| compound | symmetry | case | theory | remark | result |
|---|---|---|---|---|---|
| rhombohedral lanthanum aluminate | - | diffusion of interstitial bromine, path: the lowest for long-range travel, charge +1 | r2SCAN meta-GGA | rough, as the host's stress is far from linear; a rival form or path lies close; an unconfirmed saddle; depends on the cell's size; it may have changed its form; not checked against measurements | diffusion barrier for the most favourable orientation under uniaxial [100] loading, strain +1% 1.738 eV |
| HCl-mediated Sc–N bond scission in the ScN model cluster Sc(OH)F(H$_2$O)-NHSc(OH)$_2$(H$_2$O) in water | - | 3 extra explicit H2O, [preassociated etchant] = 1 M, via initial coordination of the entering group to the metal | PBE0-D3(BJ)/SMD//B3LYP-D4 | this method missed its lab check; the change with temperature is unreliable; the metal has fewer neighbors than in many solids, so may react far more easily than its film; the metal may hold too few waters; ωB97M-V's barriers on metals are below measured ones; forms with a further bridge, which can be much lower, were left out | log10 of the pseudo-first-order Eyring rate constant per bond in s⁻¹ at 80 °C and 1 mol/L preassociated etchant 5.9 |
| bare zinc-blende ZnS(110) | - | C atom (bonded to 2 H, C and S) of intact adsorbed EtSH, coverage 0.82 per nm² | r2SCAN ΔSCF on r2SCAN+rVV10 geometries | its lab check passed, but had no case like this | C 1s BE (vs. E$_{vac}$ of the adsorbate-free surface, one-point calibration to experiment) 291.12 eV |
| iridium monosilicide (IrSi) | Pnma | lithium interstitial (Li$_{\mathrm{i}}$) | RPBE on r2SCAN geometries | not checked against measurements | solution energy of Li relative to bulk Li 0.50 eV |
| adsorbate-free NiAl(110) | - | ordered monolayer of the thiol C4H10S (R-SH → RS* + ½ H2, R = butyl), areal density 3.46 nm⁻², 2-molecule supercell | rev-vdW-DF2 | this kind of calculation missed its lab check; such tilts were far too large | average tilt of the tails away from the perpendicular to the surface 59 degrees |
| TaN | P-6m2 | Ga on Ta's site | PBEsol on r2SCAN geometries | not checked against measurements | heat of solution of gallium (references: bulk Ga and bulk Ta) 3.99 eV |
| beta-gallium oxide | - | missing gallium atom paired with zirconium on the gallium site (v$_{\mathrm{Ga}}$–Zr$_{\mathrm{Ga}}$), at Ga sites with 4 O neighbors (average 1.84 Å) and 4 O neighbors (average 1.84 Å), spin moment 2 μB in the +2 charge state and 1 μB in the +1 charge state | HISS + one-dimensional multiphonon theory with HSE06 coupling | the same atoms are lower as another defect; one charge is never the lowest (negative U); the pair isn't bound at some charges; the carrier changes its orbital on the way; one vibration describes it poorly; the host also self-traps holes; from an extrapolated curve; other routes probably dominate; the repulsion is overstated; such values missed their lab check badly, and real capture can be far faster | direct multiphonon hole capture cross-section at room temperature, charge state +1 1.8e-20 cm² |
| SiO$_2$(101) (α-cristobalite, 4.9 single silanols/nm²) | - | reaction O-Hf(OiPr)3* → O-Hf(OH)(OiPr)2* + MeCH=CH2 (alkene elimination; following O-H* + Hf(OiPr)4 → O-Hf(OiPr)3* + iPrOH; the grafted Hf is bonded to one O and one OH of the surface), slab area 1.63 nm² per cell | r2SCAN+rVV10 | not checked against measurements | ΔE$_{rxn}$ (to separated products) 1.13 eV; reaction energy to the separated products, at the best site found 0.93 eV; reaction energy excluding product desorption 0.59 eV; ΔE$_{des}$ (gaseous product) 0.53 eV |